| Compound | System | Method | Remark | Core-level Mo 3d5/2 binding energy (from the Fermi level, calibrated to one measured line) [eV] | Core-level Mo 3d5/2 binding-energy shift (relative to the substrate's own line) [eV] | Initial-state part of the Mo 3d5/2 shift (relative to the substrate's own line) [eV] | Final-state (screening) part of the Mo 3d5/2 shift (relative to the substrate's own line) [eV] |
|---|---|---|---|---|---|---|---|
| Mo(110)-(2×1)-O (θ = 1/2, 3-fold hollow sites) | surface Mo atom (bonded to H, O and 10 Mo, and to C of the adsorbate; 1.2 Å below the adsorbate-free surface's top heavy atom) beside reacted InMe3 (split into CH3In (on Mo) and 2 × CH3 (on Mo)), areal coverage of 0.89 per square nanometer | r2SCAN ΔSCF on r2SCAN+rVV10 geometries | its lab check passed, but had no case like this; other products may be lower | 228.05 | 0.15 | 0.27 | -0.12 |